[r²SCAN] SrLi2SiO4 [P3121]: electronic permittivity by r2SCAN = 2.83
[r²SCAN] TiPN3 [Pmc21]: electronic permittivity by r2SCAN = 6.97